{"compound": "NiTeO4", "space_group": "P21/c", "system": "N substituting for O (next to 2 Ni and 1 Te), 1 in 24", "method": "PBE0-1/3", "calculated largest spacing between adjacent energy levels near the Fermi level [eV]": 4.208, "calculated ε(lowest unoccupied) − ε(highest occupied) [eV]": 4.208, "net μ_spin per cell [Bohr magnetons]": 1, "maximum spin magnetic moment on a single atom [Bohr magnetons]": 1.789}
{"compound": "Ta5WTiC7", "space_group": "R3m, no. 160", "method": "HSEsol", "N(E) within ~0.4 eV of E_F [states/eV per atom]": 0.270}
{"compound": "Au2Ag7InSn2", "space_group": "Amm2, no. 38", "system": "neutral tin vacancy (next to 6 Ag, 2 In and 4 Sn), 36-atom cell", "method": "HSEsol", "remark": "doubtful", "N(E) within ~0.4 eV of E_F [states/eV per atom]": 0.203}
{"compound": "Ir2NiGe4", "space_group": "C2/m, no. 12", "method": "GGA-PBEsol", "formation energy [eV atom⁻¹]": -0.27}